Calculated properties

Calculations on AlCrSbO6 (space group P42nm) (absolute temperature 600 K) with r²SCAN+U yield a lattice thermal conductivity of 8.2 W/(m K), a lattice thermal conductivity without isotope scattering of 8.2 W/(m K), a κ_lat (grain size 100 nm) of 6.1 W/(m K), a phonon thermal diffusivity of 2.2 mm²/s, a constant-volume heat capacity of 3.75 MJ/(m³ K) and a heat-capacity-weighted anharmonic phonon linewidth as a percentage of frequency of 2.2.

Calculations on hole carriers in BaCaMgBi2 (space group Cmc21) with r²SCAN with spin–orbit coupling (remark: The undoped crystal's own electrons and holes change the coefficient by 10 μV/K or more up to 10¹⁸ per cm³ at 300 K, up to 10¹⁹ at 600 K and up to 10²⁰ at 900 K, and the second set's often at heavier doping and lower temperature too. Those values, of which some even have their sign reversed, hang on the gap, and on giving electrons and holes the same relaxation time. r2SCAN usually makes a gap too narrow. HSE06 gives these bands a gap of 0.11 eV) yield a peak τ-scaled power factor σS²/τ at room temperature under the constraint abs(S) ≥ 100 μV K⁻¹ of 1.8 ×10¹⁰ W/(m K² s), a peak τ-scaled power factor σS²/τ at 600 K under the constraint abs(S) ≥ 100 μV K⁻¹ of 5.9 ×10¹⁰ W/(m K² s) and a peak τ-scaled power factor σS²/τ at 900 K under the constraint abs(S) ≥ 100 μV K⁻¹ of 14 ×10¹⁰ W/(m K² s).